First-principles data

formula	symmetry	system	theory	remark	result
oxygen-vacancy–chlorine complex near the interface of an amorphous HfO2 film on amorphous SiO2	-	depth in a-HfO2 = 2.7 Å, relative to interface 1	r²SCAN	one site in one model; the glass itself may hold the carrier; the same calculation in HSE06 missed its lab check	thermodynamic transition level ε(+1/0) relative to the valence band maximum of amorphous HfO2 3.68 eV; thermodynamic transition level ε(0/-1) relative to the valence band maximum of amorphous HfO2 4.06 eV; thermodynamic transition level ε(-1/-3) relative to the valence band maximum of amorphous HfO2 4.23 eV
(0001)-oriented β-Si3N4 with 6.0 F per nm² and 6.0 NH per nm²	-	intact adsorbed ZrCl4, adsorbed at an areal density of 0.67/nm²	r2SCAN on r2SCAN+rVV10 geometries	-	vacuum level with the adsorbate relative to that of the adsorbate-free surface 0.42 eV
β-Ga2O3	C2/m	Al on Ga's site next to Fe on Ga's site, charge 0, spin 5/2, on the Ga site with 6 O at a mean 2.00 Å and the Ga site with 6 O at a mean 2.00 Å, about C1 symmetry, nucleus: Ga with 4 O at 1.83 to 1.86 Å, 3.3 Å from the atom with the most spin	PBEsol on HSE06 geometries	the isotropic part lacks core polarization	gallium-69 contact hyperfine constant 9.05 MHz; Ga-69 dipolar hyperfine constant A_dip (A∥ = A_iso + 2A_dip) 0.91 MHz
4H-silicon carbide	-	fluorine on the carbon site neighboring vanadium on the silicon site, 4H polytype, charge +2, spin 1, on the hexagonal site of C and the quasi-cubic site of Si, about C1 symmetry, nucleus: Si with 4 C at 1.86 to 1.89 Å, 3.09 Å from the atom with the most spin	DD-PBE0 on HSE06 geometries	-	integrated spin magnetization in the atom's Voronoi volume 0.009 electrons